Computed values

cubic Zn4SeS3 [P-43m], platinum replacing zinc (Pt(Zn)), ordered alloy / r2SCAN / minimum Pt–S interatomic distance in charge state 0 2.35 Å / platinum displacement from the lattice site in the 0 charge state 0.33 Å / minimum Pt–S interatomic distance in charge state -1 2.30 Å / platinum displacement from the lattice site in the -1 charge state 0.67 Å / minimum Pt–S interatomic distance in charge state -2 2.36 Å / platinum displacement from the lattice site in the -2 charge state 0.84 Å
amorphous SiO2 with 4.1 OH per nm², band of the O-H stretch of hydrogen-bonded OH bonded to Si (the 2nd highest in wavenumber of 3 such; one mode per cell) at the reacting site after the step O-H* + SiMe3(OEt) → O-SiMe2(OEt)* + CH4, 1.5 nm² cell / r2SCAN+rVV10 (remark: not checked against measurements; one small patch, and a learned potential made the glass; the product may have lower forms) / surface-normal component of the infrared intensity per cell 0.5 km/mol